DFT results

compound & system & method & remark & ¹⁷O quadrupolar coupling constant C_Q [MHz] \\
\hline
amorphous InGaZnO4 (cooled at 270 K/ps) & O atom (bonded to 2 In and 1 Ga; 3.41 Å from the defect) at interstitial H (charge -1; as a hydroxyl; nearest metals Ga at 2.4 Å, In at 2.5 Å, Zn at 2.5 Å, In at 2.8 Å and In at 2.8 Å) & HSE06 on r²SCAN geometries & such values missed their lab check; a learned potential made the glass; metals trap two of the electrons, and in HSE06 such forms are almost never as stable as charge +1; includes a lasting rearrangement of the glass & 4.72 \\